DFT (LDA) predicts that InTa₄C₂P [P6̄m2, no. 187] has a density of states within about 0.4 eV of the Fermi level of 0.373 states/eV per atom.

TPSS predicts that a neutral H interstitial in AgAl7 [R-3m] (32-atom cell) has a density of states within about 0.4 eV of the Fermi level of 0.340 states/eV per atom.